According to ωB97M-V/C-PCM//B3LYP-D4, Si–N bond cleavage by aqueous OH⁻ in the silicon nitride cluster model Si(NH<sub>2</sub>)<sub>2</sub>F-NHSiH<sub>3</sub> (4 extra explicit H2O, [etchant] = 1 M, associative alternative to the lowest pathway found) (remark: this method missed its lab check; ωB97M-V's Si-N barriers are far below those from measured etch rates) has an effective activation Gibbs energy at 25 °C (maximum rise above the lowest preceding minimum, reactants included) of 58.7 kJ mol⁻¹. According to PBE0-D3(BJ)/SMD//B3LYP-D4, aqueous-phase scission of the germanium–silicon bond in Ge(SiH<sub>3</sub>)(OH)<sub>2</sub>-SiH<sub>3</sub> (a molecular model for SiGe) by NH<sub>3</sub> (microsolvated by 3 additional H2O, c(etchant) = 1 mol/L, direct path without an adduct) (remark: this method missed its lab check; ωB97M-V's barriers for Ge and SiGe are far above those from measured etch rates) has an effective activation Gibbs energy at 25 °C (maximum rise above the lowest preceding minimum, reactants included) of 136.2 kJ mol⁻¹ and a log10(k<sub>Eyring</sub>/s⁻¹) per bond at 25 °C with 1 mol/L etchant of -11.1. According to LC-ωPBE-D3(BJ)/SMD//B3LYP-D4, NH<sub>3</sub>-assisted hydrolysis of the Ge–Ge bond in the germanium cluster model Ge(GeH<sub>3</sub>)(OH)<sub>2</sub>-GeH<sub>3</sub> in aqueous solution (3 additional explicit water molecules, 1 M etchant, associative mechanism) (remark: this method missed its lab check; ωB97M-V's barriers for Ge and SiGe are far above those from measured etch rates) has an effective activation Gibbs energy at 25 °C (maximum rise above the lowest preceding minimum, reactants included) of 109.4 kJ mol⁻¹ and a log10(k<sub>Eyring</sub>/s⁻¹) per bond at 25 °C with 1 mol/L etchant of -6.4. At the ωB97M-V/SMD//B3LYP-D4 level, H<sub>3</sub>O⁺-assisted cleavage of the Al–N bond by HF in water for the Al(OH)<sub>2</sub>(H<sub>2</sub>O)-NHAl(OH)<sub>2</sub>(H<sub>2</sub>O) cluster model of AlN (with 3 extra waters treated explicitly, 1 mol L⁻¹ preassembled etchant, metal first coordinates the incoming group) (remark: this method missed its lab check; the metal has fewer neighbors than in many solids, so may react far more easily than its film; the metal may hold too few waters; ωB97M-V's barriers on metals are below measured ones; forms with a further bridge, which can be much lower, were left out) shows an effective activation Gibbs energy at 25 °C (maximum rise above the lowest preceding minimum, reactants included) of 77.0 kJ mol⁻¹ and a log10 k (Eyring, per bond, k in s⁻¹, 25 °C, 1 M preassociated etchant) of -0.7. At the r2SCAN-D4/SMD//B3LYP-D4 level, the cleavage of the Al–O bond by aqueous OH⁻ in the Al(OH)F(H<sub>2</sub>O)-OAl(OH)<sub>2</sub>(H<sub>2</sub>O) cluster model of Al<sub>2</sub>O<sub>3</sub> (1 M etchant, +3 explicit H2O, hydrolytic cleavage) (remark: this method missed its lab check; the metal has fewer neighbors than in many solids, so may react far more easily than its film; the metal may hold too few waters; ωB97M-V's barriers on metals are below measured ones; forms with a further bridge, which can be much lower, were left out) shows an effective activation Gibbs energy at 25 °C (maximum rise above the lowest preceding minimum, reactants included) of 29.2 kJ mol⁻¹ and a log10(k<sub>Eyring</sub>/s⁻¹) per bond at 25 °C with 1 mol/L etchant of 7.7. According to r2SCAN-D4/SMD//B3LYP-D4, the Mo–O bond-breaking step in the wet etching of MoO<sub>3</sub> (modeled by the MoO<sub>2</sub>(OH)-OMoO<sub>2</sub>OH cluster) by CH3COOH(aq) (3 additional explicit water molecules, 1 M etchant, pathway in which the metal first binds the incoming group) (remark: this method missed its lab check; rough, as its top isn't a saddle; B3LYP-D4 and ωB97M-V disagree, so the saddle may be misplaced; the metal has fewer neighbors than in many solids, so may react far more easily than its film; the metal may hold too few waters; ωB97M-V's barriers on metals are below measured ones; forms with a further bridge, which can be much lower, were left out) has an effective activation Gibbs energy at 25 °C (maximum rise above the lowest preceding minimum, reactants included) of 45.7 kJ mol⁻¹ and a log10(k<sub>Eyring</sub>/s⁻¹) per bond at 25 °C with 1 mol/L etchant of 4.8. According to r2SCAN-D4/SMD//B3LYP-D4, wet-chemical oxidation of the Ge-H bond in Ge(GeH<sub>3</sub>)<sub>3</sub>-H (cluster model for Ge) with aqueous PAA (peracetic acid) (3 additional explicit water molecules, 1 M etchant, single-step oxidation) (remark: this method missed its lab check; B3LYP-D4 and ωB97M-V disagree, so the saddle may be misplaced; ωB97M-V's barriers for Ge and SiGe are far above those from measured etch rates) has an effective activation Gibbs energy at 25 °C (maximum rise above the lowest preceding minimum, reactants included) of 58.3 kJ mol⁻¹ and a log10(k<sub>Eyring</sub>/s⁻¹) per bond at 25 °C with 1 mol/L etchant of 2.6. At the ωB97M-V/C-PCM//B3LYP-D4 level, Ge–Sn bond oxidation by peracetic acid in water (GeF<sub>3</sub>–SnH<sub>3</sub> cluster model of GeSn) (3 extra explicit H2O, [etchant] = 1 M, multistep oxidation, not the lowest path found) (remark: this method missed its lab check; rough, as a constrained structure stands in for a saddle) shows an effective activation Gibbs energy at 25 °C (maximum rise above the lowest preceding minimum, reactants included) of 85.6 kJ mol⁻¹. According to ωB97M-V/SMD//B3LYP-D4, the aqueous cleavage of the Si-O bond of Si(CH=CH2)(OH)2-OSiH3 (a cluster model of a low-k film or a silane's monolayer) by water (helped by H3PO4) (3 additional explicit waters, etchant concentration 1 mol/L, direct mechanism with no adduct formation, alternative to the lowest-energy path located) (remark: this method missed its lab check) has an effective activation Gibbs energy at 25 °C (maximum rise above the lowest preceding minimum, reactants included) of 94.5 kJ mol⁻¹. According to PBE0-D3(BJ)/SMD//B3LYP-D4, the aqueous cleavage of the Si-O bond of SiF3-OAs(OH)2 (a cluster model of arsenic-doped oxide) by HF (3 further explicit waters, etchant at 1 mol/L, associative path) (remark: this method missed its lab check) has an effective activation Gibbs energy at 25 °C (maximum rise above the lowest preceding minimum, reactants included) of 42.0 kJ mol⁻¹ and a log10(k<sub>Eyring</sub>/s⁻¹) per bond at 25 °C with 1 mol/L etchant of 5.4. At the PBE0-D3(BJ)/SMD//B3LYP-D4 level, aqueous-phase scission of the germanium–silicon bond in Ge(OH)<sub>3</sub>-SiH<sub>3</sub> (a molecular model for SiGe) by HF (3 extra explicit H2O, [etchant] = 1 M, associative alternative to the lowest pathway found) (remark: this method missed its lab check; ωB97M-V's barriers for Ge and SiGe are far above those from measured etch rates) shows an effective activation Gibbs energy at 25 °C (maximum rise above the lowest preceding minimum, reactants included) of 165.4 kJ mol⁻¹. At the r2SCAN-D4/SMD//B3LYP-D4 level, Si–N bond cleavage by aqueous HF<sub>2</sub>⁻ in the silicon nitride cluster model Si(NH<sub>2</sub>)<sub>2</sub>F-NHSiH<sub>3</sub> (6 extra explicit H2O, [etchant] = 1 M, associative alternative to the lowest pathway found) (remark: this method missed its lab check; ωB97M-V's Si-N barriers are far below those from measured etch rates) shows an effective activation Gibbs energy at 25 °C (maximum rise above the lowest preceding minimum, reactants included) of 65.4 kJ mol⁻¹. According to r2SCAN-D4/SMD//B3LYP-D4, the oxidation of the Si–Si bond in the silicon cluster model Si(OH)<sub>3</sub>–SiH<sub>3</sub> by aqueous peracetic acid (microsolvated by 3 additional H2O, c(etchant) = 1 mol/L, oxidation in multiple steps) (remark: this method missed its lab check) has an effective activation Gibbs energy at 25 °C (maximum rise above the lowest preceding minimum, reactants included) of 75.1 kJ mol⁻¹ and a log10(k<sub>Eyring</sub>/s⁻¹) per bond at 25 °C with 1 mol/L etchant of -0.4. According to DLPNO-CCSD(T)/CBS//B3LYP-D4 plus ωB97M-V/SMD solvation, nucleophilic cleavage of the Si–Cl bond in SiH(SiH<sub>3</sub>)<sub>2</sub>–Cl (a cluster model for Si following a halogen etch) by the F⁻ anion in aqueous media (3 extra explicit H2O, [etchant] = 1 M, associative alternative to the lowest pathway found) (remark: this method missed its lab check; rough, as a constrained structure stands in for a saddle) has an effective activation Gibbs energy at 25 °C (maximum rise above the lowest preceding minimum, reactants included) of 37.5 kJ mol⁻¹. At the r2SCAN-D4/SMD//B3LYP-D4 level, H<sub>3</sub>PO<sub>4</sub>-induced Si–O scission of Si(NH<sub>2</sub>)<sub>2</sub>(OH)-OSiH<sub>3</sub> (SiON cluster model) in water (3 extra explicit H2O, [etchant] = 1 M, associative alternative to the lowest pathway found) (remark: this method missed its lab check) shows an effective activation Gibbs energy at 25 °C (maximum rise above the lowest preceding minimum, reactants included) of 80.4 kJ mol⁻¹. At the ωB97M-V/SMD//B3LYP-D4 level, aqueous-phase scission of the gallium–nitrogen bond in Ga(OH)<sub>2</sub>(H<sub>2</sub>O)-NH<sub>2</sub> (a molecular model for GaN) by HF (3 additional explicit water molecules, 1 M etchant, pathway in which the metal first binds the incoming group) (remark: this method missed its lab check; the metal has fewer neighbors than in many solids, so may react far more easily than its film; the metal may hold too few waters; ωB97M-V's barriers on metals are below measured ones) shows an effective activation Gibbs energy at 25 °C (maximum rise above the lowest preceding minimum, reactants included) of 41.3 kJ mol⁻¹ and a log10(k<sub>Eyring</sub>/s⁻¹) per bond at 25 °C with 1 mol/L etchant of 5.5.